Compound; Symmetry; System; Functional; Remark; Result; expt.
1T-zirconium(IV) selenide; -; -; r2SCAN+rVV10; -; "energy above the hull (EAH) 0.0 meV per atom; cohesive energy Ec 5.36 eV per atom; ρ 5.38 g/cc"; cohesive energy 5.09 eV per atom (heats of formation), density 5.47 g/cm³
C5A3 (C5A3); -; neutral Al vacancy, under Al-rich growth conditions, 4a site at x = 0, y = 0.2, z = 0.3; r²SCAN; -; "unrelaxed defect formation energy 13.44 eV; total moment difference (final − initial) 1 μ_B"; -
SrBiS2F; P4/nmm; S vacancy, Wyckoff site 2c, atomic coordinates 0.25, 0.25, 0.81; HSE; "further charges may be stable; By its imaginary polar vibration the perfect crystal would distort at 0 K, and these numbers are for the undistorted form"; "(2+/1+) CTL above the VBM 1.22 eV; (2+/1+) CTL below the CBM 0.00 eV; (1+/0) CTL above the VBM 1.22 eV; (1+/0) CTL below the CBM 0.00 eV"; -
tricalcium tungstate; R-3; self-trapped hole polaron; r²SCAN; -; "self-trapping energy EST 0.87 eV; Et − Ev 2.37 eV; strain energy of the distorted lattice 1.50 eV"; -
HgSeCl; P-1; -; r2SCAN+rVV10; -; "calculated monolayer bandgap Eg 1.41 eV; calculated lowest single-layer direct bandgap 1.42 eV; calculated monolayer band gap with spin-orbit coupling 1.40 eV"; -
Mn2CoAl2B2; Cmmm; (110) surface, top layer Al, then B; r²SCAN; -; "magnetic moment within the atomic spheres of the uppermost Mn atoms 3.31 μ_B; magnetic moment within the atomic spheres of the uppermost Co atoms 0.86 μ_B"; -
B1 lead monoselenide; -; (111) surface, top layer a half layer of Pb, then Se; r2SCAN+rVV10; -; surface energy 0.5 J/m2; -
lithium orthomolybdate; R-3; (10-11) surface, top layer O, then Li, Mo, O, Li (out of LiO) and 2 O, from the bulk band edges; HSE; -; ionization energy 9.2 eV; -
CoxFe1−xB (x = 0.75); Pnma; substitutionally disordered alloy; r²SCAN; -; "average magnitude of the local Fe spin moment (atomic spheres) 1.69 μ_B; average magnitude of the local Co spin moment (atomic spheres) 0.21 μ_B"; -
α-plumbous oxide; P4/nmm; Tl at the Pb position, in the growth regime where the defect forms most readily; r2SCAN+rVV10 with HSE06 band edges; further charges may be stable; "E_f(q = 0, EF = E_VBM) 0.58 eV; E_f(q = -1, EF = E_VBM) 1.06 eV"; -
Na2BeB2O5; C2/c; Na vacancy; r2SCAN with HSE06 band edges; further charges may be stable; "number of unpaired spins in charge state 0 1; number of unpaired spins in charge state -1 0.00"; -
monoclinic copper(II) niobate; P2_1/c; (011) surface, top layer O, then O and O; r²SCAN; -; magnetic moment within the atomic spheres of the uppermost Cu atoms 0.65 μ_B; -